DFT results

At the r2SCAN level, Ti2Co3Si2 (R3m, #160) shows a largest site-resolved magnetic moment of 0.92 μB, a magnetization of 0.13 T, an abs(P(EF)) of 100 % and an energetic preference for ferromagnetism over the lowest-lying alternative ordering of 17 meV per magnetic atom.